CaF2 (Pmc21), (010) surface plane, 16.7 Å thin film by vdW-DF-cx -> electron affinity 2.3 eV